Within r2SCAN+U, Ca$_3$Co(SeO$_3$)$_4$ (I4$_1$/a, tetragonal) is found to have a shear modulus of 15 GPa and a Young's modulus of 41 GPa. Ti$_6$Ta$_3$Au$_4$C$_6$ (R$\bar{3}$m, rhombohedral) was studied in r2SCAN meta-GGA, where its shear modulus equals 82 GPa and its Young's modulus equals 216 GPa. Within r2SCAN meta-GGA, ZrSiO (P4/nmm, tetragonal) is found to have a shear modulus of 122 GPa and a Young's modulus of 301 GPa. C5A3 (pentacalcium trialuminate) was studied in r2SCAN meta-GGA, where its shear modulus equals 50 GPa and its Young's modulus equals 130 GPa. Th2O2S (P-3m1) was studied in r2SCAN meta-GGA, where its shear modulus equals 66 GPa and its Young's modulus equals 172 GPa. Sr$_2$BeSiF$_2$ (P6$_3$/mmc, hexagonal) was studied in r2SCAN+rVV10, where its shear modulus equals 46 GPa and its Young's modulus equals 113 GPa. Within r2SCAN+rVV10, Ca$_4$Sn$_3$Te$_7$ (R$\bar{3}$m, rhombohedral) is found to have a shear modulus of 26 GPa and a Young's modulus of 66 GPa. bismuth scandate (Pnma, orthorhombic) was studied in r2SCAN meta-GGA, where its shear modulus equals 59 GPa and its Young's modulus equals 149 GPa. Within r2SCAN+D4, TaMoTe$_4$ (Pmn2$_1$, orthorhombic) is found to have a shear modulus of 21 GPa and a Young's modulus of 54 GPa. Within r2SCAN meta-GGA, ZrCu2Zn3 (P6/mmm) is found to have a shear modulus of 72 GPa and a Young's modulus of 183 GPa. Cd$_2$GeI$_4$Cl$_2$ (P$\bar{3}$m1, trigonal) was studied in r2SCAN+rVV10, where its shear modulus equals 10 GPa and its Young's modulus equals 26 GPa. Within r2SCAN+rVV10, Zn$_3$Se$_2$S (Cc, monoclinic) is found to have a shear modulus of 32 GPa and a Young's modulus of 83 GPa.